Simulation summary

[PBEsol0] MgHgS₂ in R3m, at 2 GPa: theoretical band gap E_g = 2.4 eV
[LDA] RbLiMg3O4 in Cm: E_form = -2.6 eV atom⁻¹
[LDA] Al2Te5 in Cmc21, -1% biaxial strain in the (001) plane: V/N = 31 Å3/atom
[HSE06] BaTiN₂ in I-42d: E_form = -1.3 eV atom⁻¹
[PBEsol] BSi₂As in I-42d: E_form = -0.1 eV atom⁻¹
[r²SCAN+SOC] Cd₂SSe in I4₁/amd, at 2 GPa: V/N = 21 Å3/atom
[r²SCAN] ZrTiC₂ in P-3m1: density of states N(E) averaged over approximately E_F ± 0.2 eV = 0.148 states/eV per atom
[PET-OMat-S (machine-learned potential)] GaAlP₂ in R3m: V/N = 21 Å3/atom
[MACE-MPA-0 (machine-learned potential)] MgCd2Hg2Se5 in I-4m2, -3.6% uniaxial strain along [110] (remark: without LO-TO splitting): ω_max(Γ) = 276 1/cm
[PBEsol] Cs₂LiIrCl₆ in P-3m1 (remark: without LO-TO splitting): ω_max(Γ) = 328 1/cm
[LDA] CuSnBi in F-43m, at 3 GPa: lowest ω_opt(Γ) (< 0 if imaginary) = 96.75 1/cm
[PBEsol] Ta2AuAl in P4/mmm: E_form = -0.2 eV atom⁻¹
[LDA] Pb₇SnSe₈ in Fm-3m: V/N = 27 Å3/atom
[HISS+SOC] YGa₆AlN₈ in P-42m: theoretical band gap E_g = 3.9 eV
[SCAN+rVV10] Si₃Ge₂Sn in P3m1, -1.6% uniaxial strain along [0001] (remark: doubtful: the gap is so narrow that the bands may be crossed or inverted): theoretical lowest direct bandgap = 0.131 eV
[PBEsol] Ba2GaTaO6 in Fm-3m: Hill-averaged shear modulus G_H = 91.12 GPa, E_VRH = 231.8 GPa, C11 = 257.5 GPa, C12 = 125.2 GPa, C44 = 112.9 GPa